Computed values

Q: What does HSE06 hybrid DFT give for Zr$_{2}$PdMn$_{3}$Al$_{2}$ (P3m1, no. 156) (spins ferromagnetic)?
A: The magnetic moment per atom is 1.32 Bohr magnetons per atom.

Q: What does rev-vdW-DF2 give for SnZnSSe (P3m1)?
A: The computed E$_{g}$ is 0.85 eV.